Calculated properties

compound	case	theory	remark	result
N2O* dissociation to NO* and N* on the Ru(0001) surface with 1.9 preadsorbed EtCp ligands per nm²	surface cell area 1.59 nm²	harmonic transition-state theory on rev-vdW-DF2	this method missed its lab check on clean surfaces' barriers	log10 of the forward rate constant in s⁻¹ at 200 °C 11.4; log10 of the forward rate constant in s⁻¹ at 300 °C 11.7; log10 of the forward rate constant in s⁻¹ at 400 °C 11.9; log10 of the reverse reaction rate per site in s⁻¹ at unit coverages and 300 °C -5.0; log₁₀ of the reaction probability per gas-surface collision at 300 °C, without blocking by the layer 0.0
reaction CH3C(O)CHCHCHC* + O* → CH2C(O)CHCHCHC* + OH* on the Rh(211) surface	-	harmonic transition-state theory on r2SCAN+rVV10//rev-vdW-DF2	the same calculation in rev-vdW-DF2 missed its lab check on barriers; the barrier may be too low, as DFT didn't follow the whole path; the slab's lower magnetic state isn't used	log10 of the forward rate constant in s⁻¹ at 200 °C, per site at unit coverages -0.1; log10 of the forward rate constant in s⁻¹ at 300 °C, per site at unit coverages 2.1; log10 of the forward rate constant in s⁻¹ at 400 °C, per site at unit coverages 3.6; log10 of the reverse reaction rate per site in s⁻¹ at unit coverages and 300 °C 0.2